Simulation summary

When tetragonal AuRuZrSc [P4mm, tetragonal] (in the unit cell of ScZrRuRh) is calculated with HSE06, the density of states N(E) averaged over approximately E_F ± 0.2 eV is 0.470 states/eV per atom.